First-principles data

formula & symmetry & case & method & remark & result \\
\hline
WMo2S2Se2Te2 & P3m1 & -2% biaxial strain in the (0001) plane & DFT-PBEsol & doubtful: the gap is so narrow that the bands may be crossed or inverted & computed bandgap energy 0.07 eV \\
orthorhombic AgZn₂GaO₄ & Aem2, orthorhombic & - & DFT-PBEsol & doubtful: it relaxed to a cell whose proportions differ from the given one's by over 8% & E − E(I-42m ordering) 32.38 meV/atom \\
Cu6SnMoS8 & F-43m & +3.6% shear strain between [110] and [001] & B3PW91 & - & computed smallest direct gap 2.092 eV \\
DyPtPb & F-43m & - & MACE-MPA-0 (machine-learned potential) & not the ground state & bulk modulus B 67 GPa \\
monoclinic C₂H₉N₄O₄P & Cc, monoclinic & - & r2SCAN+D3(BJ) & doubtful: the cell isn't fully relaxed & computed smallest direct gap 5.476 eV \\
tetragonal Si₃ZrO₈ & P-42m, tetragonal & - & M06-SX & - & computed bandgap energy 6.30 eV \\
Ir2Cu5 & R-3m & - & PET-OMat-S (machine-learned potential) & - & lowest optical-branch frequency at the BZ center (negative for an imaginary mode) 45.13 cm⁻¹ \\
Zr4O2SbS & P-6m2 & - & HISS & - & volume 15.8 Å3/atom \\
tetragonal Co₃Pt₂Pd₅ & P4/mmm, tetragonal & - & EAM (force field) & - & bulk modulus B 226 GPa \\
tetragonal W₂RuPt & P4/mmm, tetragonal & - & DFT-r2SCAN & doubtful & N(E) within ~0.2 eV of EF 0.443 states/eV per atom \\
monoclinic MnPdSb₄ & P2/m, monoclinic & spins up-down-up-down & DFT-PBEsol & - & N(E) within ~0.4 eV of EF 0.496 states/eV per atom; maximum spin magnetic moment on a single atom 1.519 Bohr magnetons \\
rutile ruthenium(IV) oxide & - & +0.5% biaxial strain in the (110) plane & PET-OMAD-S (machine-learned potential) & - & strain energy 1.043 meV/atom; mean in-plane normal stress in the tension-positive convention 3.274 GPa \\